Simulation summary

Compound  Symmetry  Case  Functional  Result
orthorhombic Al2Co2IrMn2Pd  Pmmm  -  GGA-PBEsol  mass density 9.552 g/cm3; mean NN distance 2.531 Å
SrCd5Bi4  P-3m1  -  HSE  electronic density of states near the Fermi level (within about 0.2 eV) 0.184 states/eV per atom
trigonal Au2In2Sb  P-3m1  biaxial ε_∥ = +2%, (0001) plane  LDA  electronic density of states near the Fermi level (within about 0.2 eV) 0.415 states/eV per atom
trigonal Nb2Re2S5Te3  P3m1  biaxial ε_∥ = -1%, (0001) plane  r2SCAN+D3(BJ)  average volume per atom 20.3 A^3/atom